Simulation summary

PtRhW [I4mm] by GGA-PBEsol -> phonon-limited resistivity at 300 K 11.7 μΩ cm
C3Ti4 [I4/mmm] by r²SCAN -> phonon-limited resistivity at 300 K 34.2 μΩ cm
AlCaLu2O [P4/mmm] by GGA-PBEsol -> phonon-limited resistivity at 300 K 28.1 μΩ cm
H4LuY [P4/nmm], superlattice with a 2 + 2 repeat by GGA-PBEsol -> phonon-limited resistivity at 300 K 12.4 μΩ cm